| formula | symmetry | functional | remark | ΔEf [eV atom⁻¹] |
|---|---|---|---|---|
| KBa2AsO5 | Immm | r2SCAN | - | -2.2 |
| ordered Ti0.5Hf0.5Ga3 | P4/mmm | MS2 | - | -0.4 |
| CdSn3O4 | Pmm2 | rVV10 | - | -1.3 |
| TiVS2Se2 | P-3m1 | revTPSS | doubtful: it includes the strain energy of another functional's geometry | -1.0 |
| WPt | Pmma | r2SCAN | - | -0.2 |
| TiSiO4 (titanium orthosilicate) | P6_3mc | r2SCAN | - | -3.1 |
| KRb3Sr4As4 | I4mm | rev-vdW-DF2 | doubtful: it includes the strain energy of another functional's geometry | -0.8 |
| ScInSb2Te6 | R3m | rSCAN | doubtful: it includes the strain energy of another functional's geometry | -0.5 |